Crystal & Space group & System & Functional & Result \\
\hline
Ga4N3Cl3 & - & sheet, -1% uniaxial strain along a shortest lattice vector & PBE+D3(BJ) & hole mass (harmonic mean over directions) 2.137 m_e \\
rhombohedral Ti$_4$TaC$_5$ & R$\bar{3}$m & - & PET-OMat-S (machine-learned potential) & shear modulus (Hill average) 175.8 GPa; Young's modulus (Hill average) 429.7 GPa; elastic constant C11 492.3 GPa; elastic constant C12 140.7 GPa; elastic constant C13 147.5 GPa; elastic constant C33 465.4 GPa \\
ZrSnO$_4$ & - & two-dimensional structure & LDA & mean distance to the nearest neighbour 2.085 Å; height between the outermost atoms 1.944 Å; lattice constant a 3.208 Å; lattice constant b 5.604 Å; mean distance from the O site to its 3 nearest neighbours 2.094 Å \\
orthorhombic ordered Sn$_{0.5}$Si$_{1.5}$GeC & Pmm2 & +2.4% biaxial strain in the (001) plane & r2SCAN & calculated band gap 0.00 eV \\